## MgZn2C3N6 (C2/m)
HSE06 results
remark: doubtful: it includes the strain energy of another functional's geometry
mixing energy relative to MgCN₂ and ZnCN₂ in the R3̄m structure: 0.460 meV per atom